formula  symmetry  case  theory  remark  phonon frequency at the scattering resonance [THz]
cubic C  Fd-3m, no. 227  Ca on a lattice site, -1 charge state with 1 unpaired e⁻  r2SCAN + T-matrix  not checked against measurements; leaves out scattering by the defect's spin or reorientation  3.8
zinc-blende GeSi  F-43m  W on Ge's site, ordered model, neutral, 2 unpaired electrons  HSE06 (partly with r2SCAN force constants) + T-matrix  not checked against measurements; leaves out scattering by the defect's spin or reorientation; from a small supercell, whose images affect the defect strongly; the real, disordered material conducts heat much less well  2.1
sapphire (Al2O3)  -  As-on-Al substitution, defect charge -2, As relaxes away from the ideal site  PBEsol (partly with r2SCAN force constants) + T-matrix  not checked against measurements; the defect's scattering is probably a little low; a weak resonance can come from the cell's size  2.9
zinc blende SiC  -  N in an interstitial position, zero net charge, N↑ − N↓ = 1  HSE06 (partly with r2SCAN force constants) + T-matrix  not checked against measurements; leaves out scattering by the defect's spin or reorientation; from a small supercell, whose images affect the defect strongly  4.7
gallium nitride GaN  -  Rh-on-Ga substitution, charge state +2  PBEsol (partly with r2SCAN force constants) + T-matrix  not checked against measurements; the defect's scattering is probably a little low; a weak resonance can come from the cell's size; from a small supercell, whose images affect the defect strongly  3.3
Si  -  Au in an interstitial position, charge state +1  r2SCAN + T-matrix  not checked against measurements; rough, as an atom is too loosely held to be harmonic  0.89
alpha-BeO  -  Si-on-Be substitution, charge state q = 0  PBEsol (partly with r2SCAN force constants) + T-matrix  not checked against measurements; rough, as a distortion around the defect is nearly unstable  2.7
BN  F-43m  Y on B's site, neutral  r2SCAN + T-matrix  not checked against measurements  4.6
aluminum nitride AlN  -  Fe in an interstitial position, q = +1, 3 unpaired spins  PBEsol (partly with r2SCAN force constants) + T-matrix  not checked against measurements; the defect's scattering is probably a little low; a weak resonance can come from the cell's size; leaves out scattering by the defect's spin or reorientation  4.6
indium nitride InN  -  Mg-on-In substitution, charge state -1  r2SCAN + T-matrix  not checked against measurements; the defect's scattering is probably a little low; a weak resonance can come from the cell's size  5.0
zinc-blende GaAs  F-43m  O on As's site, charge +1  PBEsol (partly with r2SCAN force constants) + T-matrix  not checked against measurements; the defect's scattering is probably a little low; a weak resonance can come from the cell's size  3.3
beta-Ga2O3  C2/m  La on Ga's site, octahedral Ga site, neutral  r2SCAN + T-matrix  not checked against measurements  1.3
B3 AlP  -  Sb-on-Al substitution, charge state q = 0  PBEsol (partly with r2SCAN force constants) + T-matrix  not checked against measurements; from a small supercell, whose images affect the defect strongly; the force constants are rough  1.4
wurtzite ZnO  P63mc  P on Zn's site, charge +3  r2SCAN + T-matrix  not checked against measurements; the defect's scattering is probably a little low; a weak resonance can come from the cell's size  2.0
rhombohedral zinc indium gallium oxide ZnInGaO4  R3m, no. 160  H-on-O substitution, ordered arrangement assumed, charge q = +1, O-site local environment: 1 × Ga, 3 × Zn  r2SCAN + T-matrix  not checked against measurements; the defect's scattering is probably a little low; a weak resonance can come from the cell's size; the real, disordered material conducts heat much less well  2.3
aluminum arsenide AlAs  -  In-on-Al substitution, charge state q = 0  PBEsol (partly with r2SCAN force constants) + T-matrix  not checked against measurements  1.8